Formula, Symmetry, Method, Shear modulus [GPa], Young's modulus [GPa]
Nb6Mo5Ru, "Immm, No. 71", r2SCAN, 94, 247
La2NiP2, "P63/mmc, No. 194", PBEsol, 48, 124
TiTa, "P21/m, No. 11", r2SCAN, 49, 131
SnTaS2, "P63/mmc, No. 194", r2SCAN+rVV10, 33, 89
Pb2TeSe, "R-3m, No. 166", r2SCAN, 27, 69
Hf2GaSi, "P21/m, No. 11", r2SCAN, 91, 225
Zr3Al3N, Fd-3m, r2SCAN, 94, 232
wadeite-type Rb2ZrSi3O9, -, r2SCAN, 47, 114
MgNiO2, P4/mmm, r2SCAN+U, 124, 305
Ti2V(PO4)3, Cmcm, r2SCAN+U, 68, 168
Mn5Ga, "Cmmm, No. 65", r2SCAN, 54, 134
Ti3CoN, Cmcm, r2SCAN, 110, 275
Pd5SnSe2, "I4/mmm, No. 139", r2SCAN, 27, 66
Mg2Ni2Sn, "P-3m1, No. 164", r2SCAN+rVV10, 47, 120
Mn8Rh, "I4/mmm, No. 139", r2SCAN, 67, 160
BaCu8P4, I4/m, r2SCAN, 41, 109
Mg3Ge2O5(OH)4, "P31m, No. 157", r2SCAN, 28, 73
BaSn2O5, "Pbam, No. 55", r2SCAN, 54, 141
Na2In3Ge, "P3m1, No. 156", r2SCAN, 19, 48
RbCrSnS4, Pm, r2SCAN+rVV10, 22, 57
MgInAlS4, "P4122, No. 91", r2SCAN+rVV10, 40, 103
lithium indium molybdate (LiInMo2O8), "C2/c, No. 15", r2SCAN, 56, 145
Ir3Cu, "Pm-3m, No. 221", r2SCAN, 125, 331
HfPtGe, Pnma, r2SCAN, 87, 227